NiPtSn2 (P-3m1, No. 164) by r2SCAN => real part of the dielectric function at 633 nm -4.6, imaginary permittivity ε″ at 633 nm 12
Pt2InSn (P-6m2, No. 187) by r2SCAN => real part of the dielectric function at 633 nm -10, imaginary permittivity ε″ at 633 nm 11
LaRh6Ge4 (P-6m2) by r2SCAN => real part of the dielectric function at 633 nm 1.4, imaginary permittivity ε″ at 633 nm 23
Mg3RhBi (Pmma, No. 51) by r2SCAN => real part of the dielectric function at 633 nm -3.5, imaginary permittivity ε″ at 633 nm 17
Ba2SrSn2As4 (C2/m) by r²SCAN+rVV10 => real part of the dielectric function at 633 nm 10, imaginary permittivity ε″ at 633 nm 10
HfFeCoSn (F-43m, No. 216) by r2SCAN => real part of the dielectric function at 633 nm 11, imaginary permittivity ε″ at 633 nm 14
BaIn2 (Imma, No. 74) by r2SCAN => real part of the dielectric function at 633 nm 2.9, imaginary permittivity ε″ at 633 nm 31
Zr2Ir2In (P4/mbm) by r2SCAN => real part of the dielectric function at 633 nm 1.0, imaginary permittivity ε″ at 633 nm 18
La3CuAu3 (Imm2) by r2SCAN => real part of the dielectric function at 633 nm -8.2, imaginary permittivity ε″ at 633 nm 12
Mg3Pt2Sn (Pmc21, No. 26) by r2SCAN => real part of the dielectric function at 633 nm -17, imaginary permittivity ε″ at 633 nm 16
BaPd5Si3 (Cmcm) by r2SCAN => real part of the dielectric function at 633 nm -3.5, imaginary permittivity ε″ at 633 nm 15
Sc3Mg2Zn2 (C2/m, No. 12) by r2SCAN => real part of the dielectric function at 633 nm -2.4, imaginary permittivity ε″ at 633 nm 17
Zr3Rh2PdZn2Al (Amm2, No. 38) by r2SCAN => real part of the dielectric function at 633 nm 2.6, imaginary permittivity ε″ at 633 nm 25
Zr3CuAu2Al3 (P-62m, No. 189) by r2SCAN => real part of the dielectric function at 633 nm 3.3, imaginary permittivity ε″ at 633 nm 26
La4AsSe3 (Cmmm, No. 65) by r²SCAN+rVV10 => real part of the dielectric function at 633 nm 1.7, imaginary permittivity ε″ at 633 nm 1.8
Ti2CrNiRh2Al2 (P-4m2, No. 115) by r2SCAN => real part of the dielectric function at 633 nm 7.7, imaginary permittivity ε″ at 633 nm 24